DFT results

r²SCAN predicts that NbP3O10 (P-1, no. 2) has a high-frequency dielectric constant of 2.62, a min. optical phonon freq. (Γ point) of 66 cm-1 and a maximum zone-center phonon frequency with LO-TO splitting of 1388 cm-1.

r2SCAN+rVV10 gives CdSn5Te6 (P3m1, no. 156) a D_calc of 6.17 g/cm3, an energy relative to competing phases of 27 meV atom⁻¹ and an E_coh per atom of 3.10 eV atom⁻¹.

r²SCAN predicts that Ba2As (R-3m, no. 166) has an electrical resistivity at 300 K of 22.5 μΩ·cm.

r2SCAN+rVV10 gives MnBr3 (P-1, no. 2) an electron DOS mass of 7.33 m₀, an effective electron mass m_n* in the direction of lowest mass of 1.83 m₀, a vertical energy gap from the conduction band edge to the next band up of 1.78 eV, a density of states effective mass of holes m_dh of 13.46 m₀, a hole effective mass in the lightest direction of 3.91 m₀ and a largest principal effective mass of holes of 13.06 m₀.

r²SCAN predicts that Nb2O5 (I-4) has a total magnetic moment per atom of 0.00 Bohr magnetons per atom.

r2SCAN+rVV10 gives LiAlSiO4 (P6422) (remark: without LO-TO splitting) a top zone-centre optical mode of 1112 cm-1.

r²SCAN predicts that Ba2MgTeO6 (Fm-3m, no. 225) has a D_calc of 6.44 g/cm3, an energy relative to competing phases of -77 meV atom⁻¹ and an E_coh per atom of 5.03 eV atom⁻¹.

r²SCAN predicts that NaGaTeSe (Cc, no. 9) has a formation enthalpy of -0.87 eV atom⁻¹.